Calculated properties

SOGGA run on CrSi (space group P21/c) finished: electronic density of states near the Fermi level (within about 0.2 eV) = 0.691 states/eV per atom